DFT results

Q: What does LAK on r²SCAN geometries give for an O atom (bonded to 1 In and 3 Zn at 2.04 to 2.11 Å) in amorphous InGaZnO_x (In/Ga/Zn molar ratio 2/1/1) (defect-free, quenched sample 2) (remark: such values missed their lab check; a learned potential made the glass)?
A: The ¹⁷O C_Q is 3.38 MHz.